Computed values

Cu₂MgGeSe₄ in I4̄ / r2SCAN / volumetric mass density: 4.95 g/cc / energy relative to competing phases: 25 meV per atom / E_coh: 3.51 eV per atom
NaAgNi2V2O8 in P21/m / r²SCAN+rVV10 / volumetric mass density: 5.01 g/cc / energy relative to competing phases: 32 meV per atom / E_coh: 5.26 eV per atom
Lu14RhHfW8O48 in P2 / r2SCAN / volumetric mass density: 9.70 g/cc / energy relative to competing phases: 34 meV per atom / E_coh: 6.93 eV per atom
Mg12TeS11 in P21/m / r2SCAN / volumetric mass density: 2.91 g/cc / energy relative to competing phases: 35 meV per atom / E_coh: 3.90 eV per atom
Nd₃Cu₃Sb₄ in I4̄3d / r2SCAN / volumetric mass density: 7.96 g/cc / energy relative to competing phases: 0 meV per atom
HfGeTe₄ in Cmc2₁ / r²SCAN+D4 / volumetric mass density: 7.00 g/cc / energy relative to competing phases: -13 meV per atom [observed: density 7.35 g/cm³ (orthorhombic, 113 K, X-ray density)]
Cu₂CdGeSe₂S₂ in C2 / r2SCAN / volumetric mass density: 5.19 g/cc / energy relative to competing phases: 12 meV per atom / E_coh: 3.43 eV per atom
NiNb₂O₆ in P4₂/mnm / r²SCAN+U / volumetric mass density: 5.55 g/cc / energy relative to competing phases: 30 meV per atom
KCaReO5 in Cmcm / r2SCAN / volumetric mass density: 4.61 g/cc / E_coh: 5.41 eV per atom
CaTi3Sb4 in Fmmm / r²SCAN+rVV10 / volumetric mass density: 6.24 g/cc / E_coh: 4.25 eV per atom / DOS at E_F: 0.348 per eV per atom
laurite (RuS₂) / rev-vdW-DF2 / volumetric mass density: 6.13 g/cc [observed: density 6 g/cm³ (laurite, pyrite type)]
MgHf₂N₃ in P3̄m1 / r2SCAN / volumetric mass density: 10.35 g/cc / energy relative to competing phases: 38 meV per atom / E_coh: 6.54 eV per atom / DOS at E_F: 0.16 per eV per atom